DFT results

Compound; Symmetry; Functional; net spin moment [Bohr magnetons per atom]
SrHgRuO5; P6_3/m; DFT-r2SCAN; 0.0
manganese (Mn); I4/mmm; DFT-r2SCAN; 0.0
Ti3Nb3Sn2; R32; DFT-r2SCAN; 0.2
Ca3YZr2N6; C2/m; DFT-r2SCAN; 0.0
Ba2TaVS6; C2/m; DFT-r2SCAN; 0.0
V3NiP2; Pmc21; DFT-r2SCAN; 0.0
La3Ag3In; C2/m; DFT-r2SCAN; 0.1
Na3Cr3SiSe8; R-3m; DFT-r2SCAN; 0.0
NbVSe5; P2_1/m; r²SCAN+rVV10; 0.2
Rb2ThPuSe4; P2/m; r²SCAN+rVV10; 0.0
SrCuAs2O7; P2_1/c; DFT-r2SCAN; 0.0
Li2CeYF8; I-4; r²SCAN+U; 0.1
BaCoRhGe2; I-4m2; DFT-r2SCAN; 0.0
TaNb2VTe8; R3m; r²SCAN+rVV10; 0.3
ScCr2Al4; I4/mmm; DFT-r2SCAN; 0.0
Na3Ce2InS6; C2/m; DFT-r2SCAN; 0.0
CsAgInF6; Imma; DFT-r2SCAN; 0.0
MnPdAuAl; F-43m; DFT-r2SCAN; 1.1
Zr2TiGa2; Immm; DFT-r2SCAN; 0.0
GdZn3; Cmcm; DFT-r2SCAN; 1.9
EuSbO2Cl; Cmcm; DFT-r2SCAN; 1.4
RbNiAsCl6; P312; r²SCAN+U+rVV10; 0.2
CsGdMo2O8; P2/c; DFT-r2SCAN; 0.0
K2AuU2Se6; C2/m; r²SCAN+rVV10; 0.0